Calculated properties

Q: What does RPBE on rescaled rev-vdW-DF2 geometries give for an N-atom adlayer on NiAl(100) (Al-terminated) (4.5 N atoms per nm²) (remark: the same calculation in rev-vdW-DF2 missed its lab check on pure metals; the clean slab may be magnetic)?
A: The E_ads per N atom vs. gas-phase NH₃ − (3/2) H₂, negative when exothermic is -0.05 eV.